crystal	symmetry	system	theory	remark	result	experiment
rock-salt TiN	Fm-3m	(001) surface, 10.4 Å film	PBE	-	surface energy σ 1.30 J m⁻²	-
In2GaAlN4	P3m1	(11-20) surface, 5.1 Å film	HSE06@PBE	-	ionization potential 6.01 eV	-
orthorhombic PdNiGe₂	#31	-	PBE	doubtful: it includes the strain energy of another functional's geometry	E_f -0.33 eV/atom	-
MgGeN2	P3m1	(11-20) surface, 9.6 Å film	PBEsol+D3	-	electron affinity (EA) 3.91 eV	-
ZnGeN2	R-3m	(10-10) surface, 5.1 Å film	PBEsol	-	surface energy σ 1.40 J m⁻²	-
tetragonal Ba₆SnSiO₁₀	#121	-	r2SCAN	doubtful: the cell and its end members may not have kept one structure	energy relative to the composition-weighted average of Ba₃SiO₅ and Ba₃SnO₅ in their I4/mcm forms 19.71 meV/atom	-
tetragonal Sn₂Si₃Ge₅	#119	aluminum replacing silicon (Al_Si) (site 2 of 2), 1-in-9 replacement	PBEsol	-	calculated highest occupied to lowest unoccupied eigenvalue gap 0.000 eV	-
orthorhombic CuSn₄ (110) surface	#68	8.5 Å thick layer	PBEsol	doubtful: it includes the strain energy of another functional's geometry	surface energy σ 0.61 J m⁻²	-
SrBiO2Br	Cmcm	(100) surface, 5.9 Å film	PBE	-	surface energy σ 0.65 J m⁻²	-
orthorhombic SiSe₂	-	neutral selenium vacancy (V_Se), supercell of 36 atoms, under silicon-rich conditions	LDA	doubtful: it includes the strain energy of another functional's geometry	formation enthalpy 1.51 eV	-
MnPdGe	P-62m	(10-10) surface, 16.0 Å film	LDA	-	surface energy σ 1.80 J m⁻²	-
GaAlAsP	Cm	-	HSE06@PBE	-	calculated E_gap 2.15 eV	-
trigonal In₄Al₂As₃Sb₃	#156	neutral indium vacancy (V_In) (site 3 of 4), 36 atoms/cell	MS2	doubtful	total spin magnetic moment of the cell 0.358 Bohr magnetons; maximum local spin moment 0.072 Bohr magnetons	-
rhombohedral C₃Si₅ (112̄0) surface	#160	6.4 Å thick layer	PBE	-	electron work function 4.75 eV	-
PdNi	R-3m	-	PW91	-	net magnetization 0.52 Bohr magnetons per atom	-
Hf5C2N3	R-3m	-	PET-MAD-S 1.6 (machine-learned potential)	-	K0 219 GPa	-
hexagonal Ge₅C	#189	neutral carbon vacancy (V_C), 36 atoms/cell	PBE	-	avg. 1NN radial relaxation around the defect (+ outward, − inward) 0.341 angstrom; maximum atomic displacement in the host lattice 0.341 angstrom	-
trigonal AuAgSn₂ (101̄0) surface	#164	14.9 Å thick layer	PBE	doubtful: it includes the strain energy of another functional's geometry	surface energy σ 0.65 J m⁻²	-
trigonal Cd₂Hg₂SeTe₃	#156	arsenic replacing selenium (As_Se), 1-in-4 replacement	PBEsol	doubtful	total spin magnetic moment of the cell 0.293 Bohr magnetons; maximum local spin moment 0.015 Bohr magnetons	-
trigonal ZrSnS₃Se	#156	neutral selenium vacancy (V_Se), 24-atom cell, chemical potentials of the pure elements	MACE-MPA-0 (machine-learned potential)	doubtful: it includes the strain energy of another functional's geometry	formation enthalpy 2.21 eV	-
SnGeSe4	C2/m	sheet, 1 layer	PBE+D3(BJ)	-	calculated minimum direct energy gap 0.291 eV	-
hexagonal Be₉MgGa₂	#189	-	PBEsol	-	K0 85 GPa	-
rhombohedral MgZnSi₂O₆	#146	indium replacing silicon (In_Si) (site 1 of 2), 1-in-8 replacement	r2SCAN	-	energy of substitution 6.84 eV	-
cubic AgBr	#216	-	AM05	-	arithmetic mean of the Voigt and Reuss shear moduli 4.14 GPa; E_VRH 11.91 GPa; stiffness matrix element C11 34.70 GPa; stiffness matrix element C12 31.05 GPa; stiffness matrix element C44 7.09 GPa; polycrystalline Poisson's ratio ν (Hill average) 0.439	AgBr (Fm-3m): shear modulus = 8.8 GPa, Young's modulus = 25.3 GPa; AgBr (rock salt, Fm-3m): Poisson's ratio = 0.399 (single crystal, 300 K, Hill average of measured single-crystal constants, ultrasonic pulse)
trigonal Ga₃P₂As	#156	sulfur replacing phosphorus (S_P) (site 2 of 2), 1-in-8 replacement	PBEsol	-	energy of substitution 0.43 eV	-
tetragonal LaSH	#129	-	PBE	-	arithmetic mean of the Voigt and Reuss shear moduli 39.73 GPa; E_VRH 100.9 GPa; stiffness matrix element C11 144.2 GPa; stiffness matrix element C12 59.17 GPa; stiffness matrix element C13 51.97 GPa; stiffness matrix element C33 78.92 GPa	-
Mo3SeS2Te3	-	sheet	HSE06	-	calculated E_gap 1.95 eV	-
orthorhombic RuIr₃O₈	#65	neutral oxygen vacancy (V_O) (site 2 of 3), 24-atom cell, chemical potentials of the pure elements	RPBE	doubtful: it includes the strain energy of another functional's geometry	formation enthalpy 3.10 eV	-
InGaSeTe	Cm	sheet, 1 layer	PBE+D3(BJ)	-	E_f -0.31 eV/atom	-
tetragonal SnO	-	2D sheet, 2L	r²SCAN+D3(BJ)	-	ionization potential 4.69 eV	SnO (P4/nmm): ionisation energy = 4.65 eV (film, p-type, measured in air, photoelectron spectroscopy in air)
LiB4Ge	Pmmm	-	PBE+D3	-	N(E) within ~0.4 eV of EF 0.261 states/eV per atom	-
libethenite (HCu₂PO₅)	-	-	PBE	-	maximum local spin moment 0.654 Bohr magnetons	-